## Cs2SiF6 (Fm-3m, #225), neutral copper interstitial, 36-atom supercell
rSCAN results
cell spin magnetic moment: 1 μ_B
maximum spin magnetic moment on a single atom: 0.336 μ_B

## FeB-type TiSi (Pnma), neutral B interstitial, 32-atom cell
PBE results
electronic density of states near the Fermi level (within about 0.4 eV): 0.441 states/eV per atom